First-principles data

Formula	System	Functional	Remark	Energy referenced to the AbbA BccB configuration [meV per unit cell]	Interlayer separation measured between the facing planes of atoms [Å]
bilayer of GaSe-type GaInSe2 (Se-In-Ga-Se from the bottom) on GaSe-type GaInSe2 (Se-Ga-In-Se from the bottom) in AbbA AbbA stacking	sites lettered from the bottom, anions in capitals	optB86b-vdW	not checked against measurements; sensitive to the choice of valence shells	77.16	3.741